Computed values

When AuCuSn2 (No. 164) (uniaxial strain ∥ [1-100]: -1.5%) is calculated with PET-OMAD-S (machine-learned potential), the volume is 20 Å³ per atom.